| Formula | Symmetry | Functional | Average electron effective mass [m_e] |
|---|---|---|---|
| Fe2PdO5 | C2/c, No. 15 | r²SCAN+U | 1.10 |
| Ca2NF | R-3m, No. 166 | r2SCAN meta-GGA | 0.50 |
| Pb3SnBr6Cl2 | C2/m | r²SCAN+rVV10 | 0.48 |
| Al5O3N3 | Pmm2, No. 25 | r2SCAN meta-GGA | 0.53 |
| Li2YPuS4 | P2/m, No. 10 | r2SCAN meta-GGA | 13.00 |
| Ca2[B3O3(OH)6](OH)·3H2O | P-1 | r2SCAN meta-GGA | 0.57 |
| AgClO4·H2O | Pbca, No. 61 | r²SCAN+rVV10 | 0.55 |
| C10H6Cl6N2Zn | P-4b2, No. 117 | r²SCAN+rVV10 | 2.50 |
| KLuBeSe3 | Cmcm, No. 63 | r²SCAN+rVV10 | 0.51 |
| RbMn(SeO4)2 | P-1, No. 2 | r2SCAN meta-GGA | 25.00 |
| LiPdPaS3 | Cmcm, No. 63 | r²SCAN+rVV10 | 9.80 |
| Cs2Pb3 | C2/c, No. 15 | r2SCAN meta-GGA | 0.63 |
| ordered Cs0.5Rb0.375Na0.125Cl | R-3m, No. 166 | r²SCAN+rVV10 | 0.44 |
| Ga23O27N5 | P1 | r2SCAN meta-GGA | 0.26 |
| Bi2CdGeO6 | Pbcn, No. 60 | r2SCAN meta-GGA | 0.40 |
| TlLaSeS | R3m | r²SCAN+rVV10 | 1.60 |
| K2Cu2PaTe4 | C2/m, No. 12 | r²SCAN+rVV10 | 1.10 |
| Cs2HfBi2 | Ibam, No. 72 | r²SCAN+rVV10 | 2.30 |
| Na8As2Po | Immm, No. 71 | r²SCAN+rVV10 | 0.11 |
| orthorhombic SnWO4 | - | r2SCAN meta-GGA | 2.00 |
| FrRb4Au5 | P4/mmm, No. 123 | r2SCAN meta-GGA | 0.26 |
| C24H40FeN2O4 | P-1, No. 2 | r²SCAN+rVV10 | 34.00 |
| C6H3CsN2O6 | P-1, No. 2 | r²SCAN+rVV10 | 3.60 |
| Ta2O3(SeO3)2 | P21/c, No. 14 | r2SCAN meta-GGA | 5.40 |
| Ac2CoSnO6 | C2/m, No. 12 | r²SCAN+U | 1.30 |
| Li2MnV(P2O7)2 | P1 | r²SCAN+U | 36.00 |
| Na2LiUO4 | I4/mmm, No. 139 | r²SCAN+U | 2.80 |
| C4H2CsN3O4 | P21/c, No. 14 | r²SCAN+rVV10 | 3.00 |
| NaBa3Ir2O9 | P63/mmc, No. 194 | r2SCAN meta-GGA | 10.00 |
| Ra3Y4O9 | R32 | r2SCAN meta-GGA | 0.44 |
| SrMgV(PO4)2 | P-1, No. 2 | r²SCAN+U | 0.51 |
| SrB5O7F3 | Cmc21, No. 36 | r2SCAN meta-GGA | 0.62 |